First-principles data

Crystal, Space group, Theory, Mean density of states in a window of roughly ±0.4 eV centred on E_F [states/eV per atom]
MgRuO4, Pnc2, PBEsol, 0.622
Sr2MgPd4Sb3, P-4m2, r2SCAN, 0.402